## Ba6O3NF2 (C2/m)
r2SCAN results
n(F 2p) per atom summed over filled states: 5.7
occupied F 2p band center relative to the Fermi level: -7.63 eV

## C5H6N3Br (P-1, triclinic)
r2SCAN+rVV10 results
n(C 2p) per atom summed over filled states: 2.5
mean energy of the filled carbon 2p states measured from the valence band edge: -5.62 eV
n(H 1s) per atom summed over filled states: 0.6
mean energy of the filled hydrogen 1s states measured from the valence band edge: -5.91 eV
n(N 2p) per atom summed over filled states: 3.5
mean energy of the filled nitrogen 2p states measured from the valence band edge: -4.23 eV

## BaPt2As2 (barium platinum arsenide) (C2/m, monoclinic)
r2SCAN results
n(Ba 5p) per atom summed over filled states: 6.0
occupied Ba 5p band center relative to the Fermi level: -13.88 eV
n(Pt 5d) per atom summed over filled states: 9.0
occupied Pt 5d band center relative to the Fermi level: -3.46 eV
n(As 4s) per atom summed over filled states: 1.8
occupied As 4s band center relative to the Fermi level: -11.19 eV

## CaV2Al20 (Fd-3m)
r2SCAN results
n(V 3d) per atom summed over filled states: 4.3
occupied V 3d band center relative to the Fermi level: -2.12 eV
n(Al 3p) per atom summed over filled states: 2.1
occupied Al 3p band center relative to the Fermi level: -4.27 eV

## NdTbH2I4 (P-6m2)
r2SCAN+rVV10 results
n(Nd 5d) per atom summed over filled states: 2.0
n(Tb 5d) per atom summed over filled states: 2.0
n(H 1s) per atom summed over filled states: 1.2
mean energy of the filled hydrogen 1s states measured from the valence band edge: -2.44 eV
n(I 5p) per atom summed over filled states: 5.2
mean energy of the filled iodine 5p states measured from the valence band edge: -1.84 eV

## V2CoPt6 intermetallic (Fmmm, orthorhombic)
r2SCAN results
n(V 3d) per atom summed over filled states: 3.8
occupied V 3d band center relative to the Fermi level: -2.59 eV
n(Co 3d) per atom summed over filled states: 7.7
occupied Co 3d band center relative to the Fermi level: -2.74 eV
n(Pt 5d) per atom summed over filled states: 8.9
occupied Pt 5d band center relative to the Fermi level: -3.84 eV

## Hf4NbGa3 intermetallic (I4/mcm, tetragonal)
r2SCAN results
n(Hf 5d) per atom summed over filled states: 3.0
occupied Hf 5d band center relative to the Fermi level: -1.78 eV
n(Nb 4d) per atom summed over filled states: 4.2
occupied Nb 4d band center relative to the Fermi level: -1.83 eV
n(Ga 4s) per atom summed over filled states: 1.1
occupied Ga 4s band center relative to the Fermi level: -6.81 eV

## Na2CeVF8 (sodium cerium vanadium fluoride) (P2/m, monoclinic)
r2SCAN+U results
n(F 2p) per atom summed over filled states: 5.6
mean energy of the filled fluorine 2p states measured from the valence band edge: -5.34 eV

## Na3LaU2Se6 (C2/m)
r2SCAN+rVV10 results
n(Se 4p) per atom summed over filled states: 4.7
mean energy of the filled selenium 4p states measured from the valence band edge: -3.39 eV

## Hf6ZnSe2 (hafnium zinc selenide) (P-62m, hexagonal)
r2SCAN results
n(Hf 5d) per atom summed over filled states: 3.3
occupied Hf 5d band center relative to the Fermi level: -2.26 eV
n(Zn 3d) per atom summed over filled states: 9.9
occupied Zn 3d band center relative to the Fermi level: -7.80 eV
n(Se 4p) per atom summed over filled states: 4.3
occupied Se 4p band center relative to the Fermi level: -6.17 eV

## Y2CuIn3 (P3m1)
r2SCAN results
n(Y 4d) per atom summed over filled states: 2.1
occupied Y 4d band center relative to the Fermi level: -2.20 eV
n(Cu 3d) per atom summed over filled states: 9.7
occupied Cu 3d band center relative to the Fermi level: -3.02 eV
n(In 5s) per atom summed over filled states: 1.1
occupied In 5s band center relative to the Fermi level: -6.23 eV

## Sc3FeGe3 (scandium iron germanide) (C2/m, monoclinic)
r2SCAN results
n(Sc 3d) per atom summed over filled states: 1.9
occupied Sc 3d band center relative to the Fermi level: -1.77 eV
n(Fe 3d) per atom summed over filled states: 6.8
occupied Fe 3d band center relative to the Fermi level: -2.33 eV
n(Ge 4s) per atom summed over filled states: 1.4
occupied Ge 4s band center relative to the Fermi level: -9.00 eV

## Ba2CeCdSe5 (barium cerium cadmium selenide) (Cmc21, orthorhombic)
r2SCAN+rVV10 results
n(Ba 5p) per atom summed over filled states: 6.0
mean energy of the filled barium 5p states measured from the valence band edge: -12.13 eV
n(Ce 5d) per atom summed over filled states: 2.2
n(Ce 4f) per atom summed over filled states: 1.0
mean energy of the filled cerium 4f states measured from the valence band edge: -0.79 eV
n(Cd 4d) per atom summed over filled states: 10

## BaMg2InSi (I4mm)
r2SCAN results
n(Si 3p) per atom summed over filled states: 4.0
occupied Si 3p band center relative to the Fermi level: -2.19 eV

## C9H8MgN2O6 (Cc)
r2SCAN+rVV10 results
n(N 2p) per atom summed over filled states: 3.7
mean energy of the filled nitrogen 2p states measured from the valence band edge: -5.17 eV
n(H 1s) per atom summed over filled states: 0.5
mean energy of the filled hydrogen 1s states measured from the valence band edge: -6.93 eV
n(C 2p) per atom summed over filled states: 2.5
mean energy of the filled carbon 2p states measured from the valence band edge: -5.13 eV

## V12AlAs3 (Pmmm)
r2SCAN results
n(As 4p) per atom summed over filled states: 3.8
occupied As 4p band center relative to the Fermi level: -4.79 eV

## Cs3NaCe3Te8 (cesium sodium cerium telluride) (R-3m, rhombohedral)
r2SCAN+rVV10 results
n(Cs 5p) per atom summed over filled states: 6.0
mean energy of the filled cesium 5p states measured from the valence band edge: -8.63 eV
n(Ce 5d) per atom summed over filled states: 2.2
n(Ce 4f) per atom summed over filled states: 1.1
mean energy of the filled cerium 4f states measured from the valence band edge: -0.70 eV
n(Te 5s) per atom summed over filled states: 1.7

## C12H8O2S (P21, monoclinic)
r2SCAN+rVV10 results
n(C 2p) per atom summed over filled states: 2.7
mean energy of the filled carbon 2p states measured from the valence band edge: -4.69 eV
n(H 1s) per atom summed over filled states: 0.7
mean energy of the filled hydrogen 1s states measured from the valence band edge: -5.79 eV
n(O 2p) per atom summed over filled states: 4.4
mean energy of the filled oxygen 2p states measured from the valence band edge: -3.90 eV

## YNi2P2 (yttrium nickel phosphide) (I4/mmm, tetragonal)
r2SCAN results
n(Y 4d) per atom summed over filled states: 2.3
occupied Y 4d band center relative to the Fermi level: -3.77 eV
n(Ni 3d) per atom summed over filled states: 8.9
occupied Ni 3d band center relative to the Fermi level: -2.53 eV
n(P 3p) per atom summed over filled states: 3.7
occupied P 3p band center relative to the Fermi level: -5.35 eV

## Na3V(CO3)(PO4) (P21/m, monoclinic)
r2SCAN+U results
n(O 2p) per atom summed over filled states: 5.0
mean energy of the filled oxygen 2p states measured from the valence band edge: -5.61 eV

## Bi4Ta2O11 (bismuth tantalum oxide) (P-1, triclinic)
r2SCAN results
n(O 2p) per atom summed over filled states: 5.0
mean energy of the filled oxygen 2p states measured from the valence band edge: -2.69 eV

## Rb2PdBrCl3 (Amm2, orthorhombic)
r2SCAN+rVV10 results
n(Cl 3p) per atom summed over filled states: 5.6
mean energy of the filled chlorine 3p states measured from the valence band edge: -2.27 eV

## lanthanum sesquitelluride (I-42d, tetragonal)
r2SCAN+rVV10 results
n(La 5d) per atom summed over filled states: 1.9
n(La 4f) per atom summed over filled states: 0.2
mean energy of the filled lanthanum 4f states measured from the valence band edge: -1.30 eV
n(Te 5s) per atom summed over filled states: 1.7
mean energy of the filled tellurium 5s states measured from the valence band edge: -10.43 eV
n(Te 5p) per atom summed over filled states: 4.5

## Ru2GaAl (P4/mmm)
r2SCAN results
n(Al 3p) per atom summed over filled states: 2.0
occupied Al 3p band center relative to the Fermi level: -3.76 eV

## CsPaO3 (cesium protactinium oxide) (Pm-3m, cubic)
r2SCAN results
n(O 2p) per atom summed over filled states: 4.7
mean energy of the filled oxygen 2p states measured from the valence band edge: -1.69 eV

## Sr2MgReO6 (strontium magnesium rhenium oxide) (I4/m, tetragonal)
r2SCAN results
n(Re 5d) per atom summed over filled states: 4.1
occupied Re 5d band center relative to the Fermi level: -6.50 eV
n(O 2p) per atom summed over filled states: 5.1
occupied O 2p band center relative to the Fermi level: -4.66 eV

## Ni4ZnN (nickel zinc nitride) (C2/c, monoclinic)
r2SCAN results
n(Ni 3d) per atom summed over filled states: 8.8
occupied Ni 3d band center relative to the Fermi level: -2.03 eV
n(Zn 3d) per atom summed over filled states: 10
occupied Zn 3d band center relative to the Fermi level: -7.33 eV
n(N 2p) per atom summed over filled states: 4.3
occupied N 2p band center relative to the Fermi level: -7.42 eV

## V3MoO6 (vanadium molybdenum oxide) (R3, rhombohedral)
r2SCAN+U results
n(V 3d) per atom summed over filled states: 3.1
mean energy of the filled vanadium 3d states measured from the valence band edge: -2.53 eV
n(Mo 4d) per atom summed over filled states: 4.1
mean energy of the filled molybdenum 4d states measured from the valence band edge: -3.45 eV
n(O 2p) per atom summed over filled states: 5.0
mean energy of the filled oxygen 2p states measured from the valence band edge: -4.73 eV

## half-Heusler LuNiBi (F-43m, cubic)
r2SCAN results
n(Lu 5d) per atom summed over filled states: 2.3
n(Lu 4f) per atom summed over filled states: 14
mean energy of the filled lutetium 4f states measured from the valence band edge: -5.26 eV
n(Ni 3d) per atom summed over filled states: 9.0
mean energy of the filled nickel 3d states measured from the valence band edge: -2.07 eV
n(Bi 6s) per atom summed over filled states: 1.6

## LaPt2GaGe (lanthanum platinum gallium germanide) (P4/nmm, tetragonal)
r2SCAN results
n(Ga 4s) per atom summed over filled states: 1.1
occupied Ga 4s band center relative to the Fermi level: -6.63 eV
n(Ga 4p) per atom summed over filled states: 2.1
occupied Ga 4p band center relative to the Fermi level: -3.15 eV
n(Ge 4s) per atom summed over filled states: 1.4
occupied Ge 4s band center relative to the Fermi level: -9.31 eV

## MgGaAlTe2Se2 (P1, triclinic)
r2SCAN+rVV10 results
n(Ga 4s) per atom summed over filled states: 1.1
mean energy of the filled gallium 4s states measured from the valence band edge: -6.84 eV
n(Ga 4p) per atom summed over filled states: 1.8
n(Al 3p) per atom summed over filled states: 1.8
n(Te 5s) per atom summed over filled states: 1.7
mean energy of the filled tellurium 5s states measured from the valence band edge: -10.47 eV

## LaY3V4O16 (lanthanum yttrium vanadium oxide) (C222, orthorhombic)
r2SCAN results
n(V 3d) per atom summed over filled states: 2.9
mean energy of the filled vanadium 3d states measured from the valence band edge: -2.95 eV
n(O 2p) per atom summed over filled states: 4.8
mean energy of the filled oxygen 2p states measured from the valence band edge: -1.88 eV